Computed values

aniline adsorbed on GaN(0001), with OH on three in four of the top Ga atoms and H2O on the rest, molecularly adsorbed at 0.95 per nm² by HSE06-D3//r²SCAN+rVV10 (remark: not checked against measurements; the slab has an unscreened polarization field; the surface is metastable, as it has a lower form; at best metastable, as a reacted form is lower in r2SCAN+rVV10) → adsorption energy (negative if bound) -0.77 eV
Nb(CH3)3Cl2 adsorbed on Si-terminated NbSi2(10-12) by optB88-vdW//rev-vdW-DF2 (remark: the same calculation in rev-vdW-DF2 missed its lab check) → adsorption energy E_ads (negative = bound) -1.56 eV, formation energy taking Nb(s), CH4(g), HCl(g) and H2(g) as the reference states -0.56 eV
Si(OEt)4 adsorbed on Si(100)-(2×1), with one NH2 and one H on each dimer, and every NH2 on the same side of the row, molecularly adsorbed at 0.85 per nm² by rev-vdW-DF2//r²SCAN+rVV10 (remark: not checked against measurements) → adsorption energy (negative if bound) -0.71 eV
Hf(OEt)4 adsorbed on β-Si3N4(0001) with 6.0 NH2 and 6.0 NH per nm², coverage 0.67 per nm², intact by HSE06-D3//r²SCAN+rVV10 (remark: not checked against measurements; counts from the monomer, though the vapour can be largely dimers) → adsorption energy (negative if bound) -1.44 eV
W(CO)6 adsorbed on hydroxylated monoclinic HfO2(-111), with 2.3 terminal OH, 2.3 bridging OH and 2.3 H2O per nm², coverage 0.76 per nm², intact by HSE06-D3//r²SCAN+rVV10 (remark: not checked against measurements) → adsorption energy (negative if bound) -0.79 eV
CF3COOH adsorbed on Ir(111), with a quarter layer of O in fcc hollows (2×2), coverage 0.98 per nm², intact by r²SCAN+rVV10 (remark: not checked against measurements; at best metastable, as a reacted form is lower in r2SCAN+rVV10; a bond of the surface opens) → adsorption energy (negative if bound) -1.20 eV
cyclohexene adsorbed on α-cristobalite SiO2(101) with 4.9 single silanols per nm², molecularly adsorbed at 0.61 per nm² by ωB97M-V//r²SCAN+rVV10 (remark: the same calculation in r2SCAN+rVV10 missed its lab check) → adsorption energy (negative if bound) -0.61 eV
SiHMe3 adsorbed on fluorinated β-Ga2O3(010), with 2.9 terminal F and 8.7 bridging F per nm², molecularly adsorbed at 0.73 per nm² by HSE06-D3//r²SCAN+rVV10 (remark: not checked against measurements; the surface is metastable, as it has a lower form; at best metastable, as a reacted form is lower in r2SCAN+rVV10) → adsorption energy (negative if bound) -1.16 eV
adsorbed HN(CH3)2 on Si-terminated Mo5Si3(110) by RPBE//rev-vdW-DF2 (remark: the same calculation in rev-vdW-DF2 missed its lab check) → adsorption energy E_ads (negative = bound) -0.21 eV, formation energy (gas-phase references: CH4, NH3, H2) 1.98 eV
CO on an otherwise clean Mo(110) surface, molecularly adsorbed at 0.89 per nm² by r²SCAN+rVV10 (remark: this method missed its lab check) → adsorption energy (negative if bound) -2.19 eV
Al(hfac)I2 adsorbed on Al-terminated θ-CuAl2(001), hfac: hexafluoroacetylacetonate by r²SCAN+rVV10//rev-vdW-DF2 (remark: the same calculation in rev-vdW-DF2 missed its lab check; an adsorbate has partly split; some starts fell apart, so it may be short-lived) → adsorption energy E_ads (negative = bound) -3.09 eV, formation energy (against Al(s), HI(g), H2O(g), CH4(g), HF(g) and H2(g)) 3.59 eV
NH on an otherwise clean Rh(111) surface, molecularly adsorbed at 1.01 per nm² by RPBE (remark: the same calculation in r2SCAN+rVV10 missed its lab check) → adsorption energy (negative if bound) -4.13 eV
SiHMe3 adsorbed on bare Ru(0001), molecularly adsorbed at 0.99 per nm² by rev-vdW-DF2 (remark: the same calculation in r2SCAN+rVV10 missed its lab check; at best metastable, as a reacted form is lower in r2SCAN+rVV10) → adsorption energy (negative if bound) -0.42 eV
VCl4 adsorbed on the hydroxylated (0001) surface of α-Al2O3, with 15.3 bridging OH groups per nm², molecularly adsorbed at 0.73 per nm² by r²SCAN+rVV10 (remark: not checked against measurements; a bond of the surface opens) → adsorption energy (negative if bound) -1.78 eV
AlMe2(OiPr) adsorbed on hydroxylated wurtzite ZnO(10-10), with 3.0 terminal OH, 3.0 bridging OH and 3.0 H2O per nm², molecularly adsorbed at 0.75 per nm² by rev-vdW-DF2//r²SCAN+rVV10 (remark: not checked against measurements; counts from the monomer, though the vapour can be largely dimers) → adsorption energy (negative if bound) -1.85 eV
CH3CCH adsorbed on Si-terminated TiSi2(111) (Strukturbericht C54) by r²SCAN+rVV10//rev-vdW-DF2 (remark: the same calculation in rev-vdW-DF2 missed its lab check) → adsorption energy E_ads (negative = bound) -2.47 eV, reaction energy of formation from gaseous CH4 and gaseous H2 2.84 eV
EtOH adsorbed on bare Ge(100), with buckled dimers (p(2×2)), molecularly adsorbed at 0.78 per nm² by r²SCAN+rVV10 (remark: this method missed its lab check) → adsorption energy (negative if bound) -0.97 eV
SiMe3(OEt) adsorbed on Co(0001), with a full layer of H in fcc hollows, molecularly adsorbed at 1.19 per nm² by vdW-DF2 (remark: not checked against measurements) → adsorption energy (negative if bound) -0.51 eV
Al(N(CH3)2)3/RhAl(110) (Al/Rh-terminated) by optB88-vdW//rev-vdW-DF2 (remark: the same calculation in rev-vdW-DF2 missed its lab check) → adsorption energy E_ads (negative = bound) -2.85 eV, formation energy taking Al(s), CH4(g), NH3(g) and H2(g) as the reference states 1.78 eV
1,3-dimethylimidazol-2-ylidene adsorbed on TiN(111), with a full layer of O in the places of the next N, molecularly adsorbed at 1.08 per nm² by vdW-DF2 (remark: not checked against measurements; an idealized termination; a bond of the surface opens) → adsorption energy (negative if bound) -2.23 eV
CH3I_ads on copper (111) by RPBE//rev-vdW-DF2 (remark: the same calculation in rev-vdW-DF2 missed its lab check) → adsorption energy E_ads (negative = bound) 0.12 eV, formation energy (gas-phase references: CH4, HI, H2) 0.85 eV
adsorbed HI on Si-terminated CoSi2(111) carrying 7.2 pre-adsorbed I per nm², cell cross-section 1.12 nm^2 by RPBE//rev-vdW-DF2 (remark: the same calculation in rev-vdW-DF2 missed its lab check on clean surfaces) → adsorption energy E_ads (negative = bound) 0.20 eV
SiH2(NHtBu)2 adsorbed on Si0.5Ge0.5(100)-(2×1), with one Cl on each dimer atom, molecularly adsorbed at 0.41 per nm² by r²SCAN+rVV10 (remark: not checked against measurements; one random arrangement of the alloy) → adsorption energy (negative if bound) -0.50 eV
WOI3_ads on tungsten (110) by RPBE//rev-vdW-DF2 (remark: the same calculation in rev-vdW-DF2 missed its lab check; some starts fell apart, so it may be short-lived) → adsorption energy E_ads (negative = bound) -3.97 eV, formation energy taking W(s), HI(g), H2O(g) and H2(g) as the reference states -4.60 eV
adsorbed CF2 on hydroxylated bixbyite-type Y2O3(111), 3.1 bridging OH/nm², molecularly adsorbed at 0.52 per nm² by rev-vdW-DF2//r²SCAN+rVV10 (remark: not checked against measurements; at best metastable, as a reacted form is lower in r2SCAN+rVV10) → adsorption energy (negative if bound) -2.20 eV
nitrogen adatom on the bare monoclinic ZrO2 (-111) facet, adsorbate surface density 0.75 × 10¹⁸ m⁻² by HSE06-D3//r²SCAN+rVV10 (remark: not checked against measurements; a bond of the surface opens) → adsorption energy (negative if bound) -2.17 eV, ΔE_ads relative to ½ N2(g) 2.74 eV
H2O adsorbed on GaAs(100)-(2×2), ending in As-S pairs, molecularly adsorbed at 0.78 per nm² by ωB97M-V//r²SCAN+rVV10 (remark: not checked against measurements) → adsorption energy (negative if bound) -0.46 eV
single N atom on clean rutile-phase SnO2(110), adsorbate surface density 0.78 × 10¹⁸ m⁻² by rev-vdW-DF2//r²SCAN+rVV10 (remark: not checked against measurements; the gap nearly closes, so it's sensitive to the cell and method; depends on the slab's thickness; at best metastable, as a reacted form is lower in r2SCAN+rVV10) → adsorption energy (negative if bound) -2.08 eV, ΔE_ads relative to ½ N2(g) 3.08 eV
SiH3OC(CH3)(CHC(CH3)(O))(ads) on Pt(111) by optB88-vdW//rev-vdW-DF2 (remark: the same calculation in rev-vdW-DF2 missed its lab check; a lower, chelated state may have been missed) → adsorption energy E_ads (negative = bound) -1.25 eV, formation energy w.r.t. CH4(g) + H2O(g) + SiH4(g) + H2(g) 3.74 eV
RuCp2 adsorbed on a free monolayer of WS2, molecularly adsorbed at 0.72 per nm² by HSE06-D3//r²SCAN+rVV10 (remark: not checked against measurements) → adsorption energy (negative if bound) -0.66 eV
AlH2I/IrAl(110) with mixed Al/Ir termination by RPBE//rev-vdW-DF2 (remark: the same calculation in rev-vdW-DF2 missed its lab check; a bond is so stretched that an adsorbate may be little more than its pieces) → adsorption energy E_ads (negative = bound) -3.12 eV, formation energy (reference species: Al(s), HI(g), H2(g)) -3.24 eV
AlEt3 adsorbed on bare Ni(111), coverage 1.20 per nm², intact by r²SCAN+rVV10 (remark: this method missed its lab check; counts from the monomer, though the vapour can be largely dimers; at best metastable, as a reacted form is lower in r2SCAN+rVV10) → adsorption energy (negative if bound) -2.20 eV